DFT-PBE gives the (100) surface of Al3P2As (I-4m2) (7.9 Å film) an E_surf of 0.82 J m-2. DFT-PBEsol predicts that the (100) surface of CoNiB2 (Pmn21) (7.4 Å film) has an E_surf of 3.15 J m-2.